Y2Mg3In4 [Cmce]; DFT-r2SCAN; worst-axis ρ0λ 35.9 ×10⁻¹⁶ Ω m²
intermetallic TiVZn4 [P4/mmm]; DFT-r2SCAN; worst-axis ρ0λ 34.1 ×10⁻¹⁶ Ω m²; spin polarization of the current 2 %
intermetallic Ta6W5Cr [Immm]; DFT-r2SCAN; worst-axis ρ0λ 13.7 ×10⁻¹⁶ Ω m²
intermetallic Sr2RhPtSn4 [Amm2]; DFT-r2SCAN; worst-axis ρ0λ 23.6 ×10⁻¹⁶ Ω m²
intermetallic ScCoAl [Amm2]; DFT-r2SCAN; worst-axis ρ0λ 60.3 ×10⁻¹⁶ Ω m²
La5As4Se [Immm]; r2SCAN+rVV10; worst-axis ρ0λ 46.1 ×10⁻¹⁶ Ω m²
intermetallic Ba2Rh2Zn [Immm]; DFT-r2SCAN; worst-axis ρ0λ 28.2 ×10⁻¹⁶ Ω m²
intermetallic Ni4Cu5 [I4/mmm]; DFT-r2SCAN; worst-axis ρ0λ 8.13 ×10⁻¹⁶ Ω m²; spin polarization of the current 54 %
intermetallic NbNiRh2 [P4/mmm]; DFT-r2SCAN; worst-axis ρ0λ 17.6 ×10⁻¹⁶ Ω m²; spin polarization of the current -25 %
manganese ruthenium gallium germanide Mn2Ru4GaGe [R-3m]; DFT-r2SCAN; worst-axis ρ0λ 29.1 ×10⁻¹⁶ Ω m²
La2Pd4GeSi3 [P-4m2]; DFT-r2SCAN; worst-axis ρ0λ 33.0 ×10⁻¹⁶ Ω m²
intermetallic NbPt4 [Imma]; DFT-r2SCAN; worst-axis ρ0λ 24.2 ×10⁻¹⁶ Ω m²